When tetragonal CN2Nb2Zr (I4/mmm, no. 139) is calculated with HSE06, the near-Fermi-level density of states (DOS, window half-width ≈ 0.2 eV) is 0.335 states/eV per atom. When tetragonal Al3Co2Ni (P4/mmm, no. 123) is calculated with HSE06, the heat of formation is -0.52 eV per atom. When rhombohedral SSeW (R3m, no. 160) (biaxially strained by +1% in the (0001) plane) is calculated with PBEsol on HSE06 bands + spin-orbit coupling, the electron drift mobility at 300 K, perpendicular to the strain plane is 23.03 cm2/V·s, the one-third of the trace of the hole mobility tensor at 300 K is 452.6 cm2/V·s, the average μh in the strain plane at 300 K is 559.6 cm2/V·s and the out-of-plane hole mobility at 300 K (normal to the strain plane) is 238.4 cm2/V·s. We ran r2SCAN+D3(BJ) on orthorhombic Cl7RbSc2 (Cmmm, no. 65) (biaxially strained by -1.5% in the (001) plane) and found that its low-frequency dielectric constant is 11.4. We ran rVV10 on trigonal Ga2S3TeTl2 (P3m1, no. 156) (under 1 GPa) and found that its unit cell dimension a is 3.965 Å, its lattice constant c is 16.00 Å, its calculated density is 5.886 g cm⁻³ and its mean NN distance is 2.595 Å. We ran PET-MAD-S 1.6 (machine-learned potential) on orthorhombic Nb3Ni2Ta (Amm2, no. 38) (remark: without LO-TO splitting) and found that its highest optical phonon frequency at Γ is 255 cm⁻¹. When hexagonal BO3SbSr3 (P6_3/mmc, no. 194) is calculated with TASK, the theoretical minimum vertical band gap is 3.664 eV. When tetragonal CeMgSn (I4/mmm, no. 139) is calculated with r2SCAN, the magnetization M is 0.38 μ_B/atom. When half-Heusler PtSnZr (+3% [001] uniaxial strain) is calculated with WC, the atomic volume is 21.4 Å3/atom. We ran PBEsol on monoclinic Ge3Sr2Zn (Cm, no. 8) and found that its heat of formation is -0.47 eV per atom. We ran PBEsol on Ba2ScAlO5 (Imma) and found that its low-frequency dielectric constant is 18.5. When tetragonal HgSc8ZnZr2 (I4/mmm, no. 139) (+2% [110] uniaxial strain) is calculated with PBEsol, the atomic volume is 22.2 Å3/atom. We ran vdW-DF on trigonal CsKP2Zn2 (P-3m1, no. 164) and found that its heat of formation is -0.63 eV per atom. We ran HSE06 on tetragonal Au2LaSn2 (I4/mmm, no. 139) and found that its lowest ω_opt(Γ) (< 0 if imaginary) is -36.80 cm⁻¹. We ran HSE12s+SOC on tetragonal Al2PtRu3Ti2 (P4/mmm, no. 123) and found that its theoretical energy band gap is 0.00 eV. We ran rVV10 on monoclinic O8PtSSe (Cm, no. 8) ((010) plane strained biaxially by +1.6%, remaining dimensions unchanged) and found that its lowest ω_opt(Γ) (< 0 if imaginary) is 70.42 cm⁻¹. We ran PBEsol on tetragonal Au5In (P4/mmm, no. 123) and found that its ρ0λ along c is 11.15 10⁻¹⁶ Ω m². When In2AlP3 (P-3m1) (-3% biaxial strain in the (0001) plane) is calculated with LDA, the near-Fermi-level density of states (DOS, window half-width ≈ 0.2 eV) is 0.503 states/eV per atom. We ran PET-OMAD-S (machine-learned potential) on orthorhombic CdCu2GeS2Se2 (Fmm2, no. 42) (biaxially strained by -3.6% in the (001) plane) (remark: without LO-TO splitting) and found that its highest optical phonon frequency at Γ is 343 cm⁻¹. We ran r2SCAN+D3(BJ)-ATM on tetragonal CaCdSi (P4/nmm, no. 129) and found that its atomic volume is 22.8 Å3/atom. When monoclinic AsGa4In2N4Sb (C2, no. 5) is calculated with PET-OMat-S (machine-learned potential), the highest zone-center phonon frequency of the computed cell is 662.4 cm⁻¹. We ran LDA on tetragonal Al6BaRh (P4/mmm, no. 123) and found that its near-Fermi-level density of states (DOS, window half-width ≈ 0.2 eV) is 0.384 states/eV per atom. We ran HSE06 on In2SeI4 (I4/mmm) (remark: without LO-TO splitting) and found that its highest optical phonon frequency at Γ is 133 cm⁻¹. When tetragonal HgNaO4Sb (I-4, no. 82) is calculated with r2SCAN, the heat of formation is -1.12 eV per atom. We ran PBEsol+D3 on orthorhombic CaO2 (Cmcm, no. 63) and found that its theoretical minimum vertical band gap is 2.830 eV. We ran PET-OMat-S (machine-learned potential) on NiPb4 (Fmmm) and found that its atomic volume is 28.5 Å3/atom. We ran PBE0@PBE on perovskite F3KMg and found that its theoretical energy band gap is 10.33 eV. When tetragonal Ru3Ti2 (I4/mmm, no. 139) is calculated with HSE06, the near-Fermi-level density of states (DOS, window half-width ≈ 0.2 eV) is 0.417 states/eV per atom. When rhombohedral CaF6Mn (R-3, no. 148) is calculated with PBEsol, the largest local spin magnetic moment μ_spin is 2.478 μ_B. When trigonal CaSr2Te3 (P-3m1, no. 164) is calculated with WC, the average electron effective mass is 0.35 m_e. When PbSi4C5 (P3m1) is calculated with PBEsol, the heat of formation is 0.24 eV per atom. When tetragonal Cl2CsRb (P4/mmm, no. 123) is calculated with PBEsol, the atomic volume is 31.6 Å3/atom.